r2SCAN+rVV10 predicts that Hg2GeTe4 [Pmn21] has a D<sub>calc</sub> of 7.02 g/cm³ and an energy of cohesion of 2.33 eV per atom.
DFT-r2SCAN gives HfTaN2 [P63/mmc] a D<sub>calc</sub> of 14.56 g/cm³, an E<sub>hull</sub> (compound itself excluded from the hull) of 171 meV per atom, an energy of cohesion of 7.44 eV per atom and an electronic density of states at the Fermi level N(E<sub>F</sub>) of 0.45 per eV per atom.
DFT-r2SCAN gives cubic Co1 Mg1 Mo4 O8 [F-43m] a D<sub>calc</sub> of 6.34 g/cm³, an E<sub>hull</sub> (compound itself excluded from the hull) of 147 meV per atom and an energy of cohesion of 5.58 eV per atom.
r2SCAN+rVV10 predicts that rhombohedral Ca4 Sn1 Te5 [R-3m] has a D<sub>calc</sub> of 4.74 g/cm³, an E<sub>hull</sub> (compound itself excluded from the hull) of 21 meV per atom and an energy of cohesion of 4.06 eV per atom.